Computed values

## Mn7As3 (Cmcm, No. 63)
r²SCAN+rVV10 results
atomic volume: 14.9 Å³ per atom

## Sn5C (Pm, No. 6)
DFT (r2SCAN) results
atomic volume: 32.4 Å³ per atom

## Cu2Ti2O5 (C2/m, No. 12)
DFT (r2SCAN) results
atomic volume: 11.1 Å³ per atom

## Ta3Ir3Bi2 (P4/nmm, No. 129)
r²SCAN+rVV10 results
atomic volume: 19.6 Å³ per atom

## YAu2O4 (C2/c, No. 15)
DFT (r2SCAN) results
atomic volume: 12.9 Å³ per atom

## CrAgGe2 (Cmmm, No. 65)
DFT (r2SCAN) results
atomic volume: 19.0 Å³ per atom

## V2SiO6 (P2_1/c, No. 14)
r²SCAN+U results
atomic volume: 10.5 Å³ per atom

## HfGe4Bi5 (P2/m, No. 10)
r²SCAN+rVV10 results
atomic volume: 28.6 Å³ per atom

## GeTcO4 (Cmmm, No. 65)
hybrid DFT (HSE06) results
atomic volume: 10.1 Å³ per atom

## HgCdPoTe (Pbam, No. 55), spin-restricted
r²SCAN+rVV10 results
atomic volume: 35.1 Å³ per atom

## ZrCo3Ge3 (C2/m, No. 12)
DFT (r2SCAN) results
atomic volume: 13.6 Å³ per atom

## Mg2HfAs (P-3m1, No. 164)
r²SCAN+rVV10 results
atomic volume: 23.0 Å³ per atom

## ZnScO2 (P2/m, No. 10)
DFT (r2SCAN) results
atomic volume: 15.3 Å³ per atom

## VCu2Zn (Pmma)
DFT (r2SCAN) results
atomic volume: 12.4 Å³ per atom

## FeCoB (P4/mbm)
revTPSS results
atomic volume: 8.6 Å³ per atom

## TiCu3P2 (R-3m, No. 166)
r²SCAN+rVV10 results
atomic volume: 13.3 Å³ per atom